First-principles data

1. FeI (space group F-43m, No. 216): r²SCAN+U+rVV10 E_f 0.14 eV per atom
2. MnSnVO6 (space group P2_12_12, No. 18): r²SCAN+U+rVV10 E_f -2.11 eV per atom
3. GaS2 (space group Cc, No. 9): r²SCAN+rVV10 E_f -0.53 eV per atom
4. ZrO(NO3)2 (space group Pc, No. 7): r²SCAN+rVV10 E_f -1.24 eV per atom
5. NiCuCd2Zn2 (space group P4mm, No. 99): r²SCAN+rVV10 E_f -0.07 eV per atom
6. Ba2Bi2OSe4 (space group C2/m, No. 12): DFT-r2SCAN E_f -1.48 eV per atom
7. BaMgO2 (space group P4/nmm, No. 129): DFT-r2SCAN E_f -2.83 eV per atom
8. NiMn2O6 (space group P-31m, No. 162): r²SCAN+U+rVV10 E_f -1.39 eV per atom
9. HgMoSe2 (space group P-6m2, No. 187): r²SCAN+rVV10 E_f -0.55 eV per atom
10. LaScC2 (space group Pnma, No. 62): r²SCAN+rVV10 E_f -0.35 eV per atom
11. Mn2TcO6 (space group P-31m, No. 162): DFT-r2SCAN E_f -1.90 eV per atom
12. ScTi3N5 (space group Cm): r²SCAN+rVV10 E_f -1.82 eV per atom